When calcium-doped tetragonal Hf0.5Zr0.5O2 (space group P42/nmc) with Ca on 3.12% of its cation sites and compensating vacancies on 1.56% of its O sites (stress-free, one quasi-random Zr16Hf15CaO63 cell) is calculated with r2SCAN+rVV10, the volume per cation site is 33.34 Å3.
When AlN with 33.3% cation-site Lu doping in the layered-hexagonal (h-BN-type) phase, layers held planar (stress-free, one quasi-random Al32Lu16N48 cell) is calculated with r2SCAN+rVV10, the volume per cation site is 23.32 Å3 and the lattice constant ratio (c/a) is 1.277.